DFT results

## amorphous SiO2 with 4.1 OH per nm², butyltrihydroxysilane adsorbed, 1.45 nm² cell, gas at 10 Pa
transition-state theory on ωB97M-V//r2SCAN+rVV10 results
remark: not checked against measurements; one patch of a glass that a learned potential made; the slab has a lower form
log10 of the equilibrium fractional coverage by the intact molecule, ignoring reactions (250 °C): -3.7